DFT results

Zr<sub>4</sub>ZnC<sub>2</sub>Bi [P-6m2]; LAK; cell volume per atom: 18.6 Å³ per atom
Cu<sub>8</sub>FeCo [Cmmm]; r²SCAN; cell volume per atom: 11.5 Å³ per atom
Ba<sub>2</sub>CoKN [P4/mmm]; HSE; cell volume per atom: 27.1 Å³ per atom
K3Mg2F7 [I4/mmm], -3% biaxial strain in the (001) plane; GGA-PBEsol; cell volume per atom: 13.3 Å³ per atom